DFT results

compound; symmetry; method; tuned short-range exact-exchange mixing parameter [%]; spread of the WF selected for tuning [Å²]
BiScSnO6; P321; an optimally tuned hybrid (PBE-based); 22.1; 0.93
TlCuMg₁₇Cd₅S₂₄; P1; an optimally tuned hybrid (PBE-based); 24.0; 4.92